Calculated properties

r²SCAN+rVV10 shifted to the HSE06 gap predicts that cubic Cl6Cs2LiSc (Fm-3m) has a direct-transition absorption onset at α = 10 × 10⁴ cm⁻¹ of 5.65 eV, a direct-transition absorption coefficient α(589 nm) of 0.00 per μm and a theoretical maximum power conversion efficiency of a 0.5 μm thick solar cell from direct absorption of 0.0 %.

r2SCAN predicts that tetragonal La2P4PtRh3 (P-4m2) has a 5d orbital population per Pt atom (occupied states) of 8.9, a Pt 5d-band center vs. E_F (occupied states) of -4.09 eV, a 3p orbital population per P atom (occupied states) of 3.5 and a P 3p-band center vs. E_F (occupied states) of -4.48 eV.

r2SCAN predicts that orthorhombic Au3Ga8Tb3 (Immm) has a shear elastic modulus of 42.8 GPa, a Young modulus of 112 GPa, a Poisson's ratio (μ) of 0.31, a ρ of 10.3 g cm⁻³, a bulk modulus B of 98.4 GPa and a universal elastic anisotropy index of 0.22.

HSE06 predicts that NiPdAu2O4 (C2/m) has a calculated min. direct gap of 0.77 eV.

r2SCAN predicts that monoclinic AlMn8Zr3 (Cm) has a heat of formation of -0.13 eV atom⁻¹.

r2SCAN predicts that orthorhombic MnNdSi2 (Cmcm) has a heat of formation of -0.65 eV atom⁻¹.

r2SCAN gives orthorhombic B3NbTi (Cmcm) a Drude plasma energy ħΩ_p of 3.94 eV, a √⟨v_F²⟩ of 6.30 ×10⁵ m/s, an electrical resistivity times electron MFP of 21.3 ×10⁻¹⁶ Ω m², an ω_p,min of 3.66 eV, a largest principal plasma frequency of 4.26 eV and a ρλ along the most favorable axis of 18.5 ×10⁻¹⁶ Ω m².

r2SCAN predicts that orthorhombic Ca2La3Ru (Immm) has an atomic volume of 38.1 Å³ per atom.